Calculated properties

crystal & symmetry & functional & net moment [μB/atom] \\
\hline
Ag3Se4Ta & P-43m & r²SCAN+rVV10 & 0.00 \\
Ga16O40RhSbSn6 & P1 & r²SCANh & 0.00 \\
Ti5PtB8 & Pmmm & r2SCAN & 0.00 \\
Co3IrSi2P2 & P21 & r2SCAN & 0.00 \\